Simulation summary

Formula & Space group & System & Theory & Remark & Result \\
\hline
TaNO & C2/m & (001)-oriented surface, d$_{slab}$ = 19.2 Å & PBE0@PBE & - & VBM depth below vacuum 7.18 eV \\
Ge$_{3}$Si$_{3}$N$_{8}$ & Pm & neutral vacancy on the Ge sublattice (VGe) (site 2 of 3), 28-atom supercell & PBEsol & - & mean outward NN displacement Δr around the defect 0.066 Å; maximum change in position of a host atom 0.146 Å \\
Zr$_{3}$TiPt$_{4}$Si$_{4}$ & Pm & neutral antisite Si on the Pt sublattice (SiPt) (site 1 of 4), 24-atom supercell & r2SCAN & - & mean density of states in a window of roughly ±0.4 eV centred on E$_{F}$ 0.401 states/eV per atom \\
GaAl$_{4}$P$_{5}$ & Imm2 & neutral vacancy on the Al sublattice (VAl) (site 1 of 2), 30-site supercell, all Δμ = 0 relative to the elemental phases & PET-OMat-S+D3(BJ) (machine-learned potential) & - & formation energy 5.21 eV \\
Ag & - & (001)-oriented surface, d$_{slab}$ = 8.2 Å & SCC-DFTB (tight binding) & - & mean density of states in a window of roughly ±0.2 eV centred on E$_{F}$ 0.279 states/eV per atom \\
ZrBr$_{3}$ & P6$_{3}$/mcm & neutral vacancy on the Zr sublattice (VZr), 24-atom supercell & r2SCAN & doubtful: the average over energy may be far from the value at the Fermi level itself, and can even change the other way & mean density of states in a window of roughly ±0.4 eV centred on E$_{F}$ 0.014 states/eV per atom \\
Pb$_{2}$HfTiO$_{6}$ & P4mm & neutral Hf interstitial (Hf$_{\mathrm{i}}$), 30-atom supercell & HSE06 & - & calculated E$_{LUMO}$ − E$_{HOMO}$ 0.924 eV \\
In$_{2}$AlAs$_{3}$ & P3m1 & - & PBEsol & - & atomic volume 26.3 Å³ per atom \\